Simulation summary

At the r2SCAN meta-GGA level, Ag2PdCl4 (silver tetrachloropalladate(II)) (Cmce, orthorhombic) shows a wavenumber of the most intense infrared band of 313 cm⁻¹, an integrated IR intensity (strongest peak) of 77.4 km/mol, a summed IR intensity ΣI_IR of 443 km/mol and a highest polar longitudinal optical phonon frequency of 325 cm⁻¹. At the r2SCAN meta-GGA level, Li8Nb2O9 (P-1, triclinic) shows a wavenumber of the most intense infrared band of 589 cm⁻¹, an integrated IR intensity (strongest peak) of 892 km/mol, a summed IR intensity ΣI_IR of 16608 km/mol and a highest polar longitudinal optical phonon frequency of 830 cm⁻¹. At the r2SCAN meta-GGA level, TiSnO4 (I-4m2) shows a wavenumber of the most intense infrared band of 262 cm⁻¹, an integrated IR intensity (strongest peak) of 2374 km/mol, a summed IR intensity ΣI_IR of 8783 km/mol and a highest polar longitudinal optical phonon frequency of 824 cm⁻¹. According to r2SCAN+U and HSE06, MgCr2Ge4O12 (C2, monoclinic) has a wavenumber of the most intense infrared band of 699 cm⁻¹, an integrated IR intensity (strongest peak) of 1759 km/mol, a summed IR intensity ΣI_IR of 13408 km/mol and a highest polar longitudinal optical phonon frequency of 957 cm⁻¹.